Calculated properties

Within r²SCAN on HSE06 geometries, arsenic incorporated on the nitrogen sublattice (As_N) in wurtzite AlN (charge +3, spin 1/2, about C1 symmetry, nucleus: Al with 3 N at 1.83 to 1.87 Å and 1 As at 2.28 Å, 2.28 Å from the atom with the most spin) is found to have a ²⁷Al C_Q of 11.0 MHz and a N↑ − N↓ in the atom's Voronoi cell of 0.001 electrons.
Arsenic incorporated on the aluminum sublattice (As_Al) in α-Al2O3 (charge +1, spin 1/2, about C3 symmetry, nucleus: Al with 6 O at 1.83 to 1.98 Å, 3.53 Å from the atom with the most spin, mean of 3 alike) was studied in DD-PBE0 on HSE06 geometries (remark: this charge is never the stable one), where its ²⁷Al C_Q equals 2.80 MHz and its N↑ − N↓ in the atom's Voronoi cell equals 0.002 electrons.